Task: estimate the PBEsol result for Si: the Si(001) surface with 1 Ge and 3 O added, and 1 Si removed, structure 6bac0f.
Answer: total energy change from the initial state -4.14 eV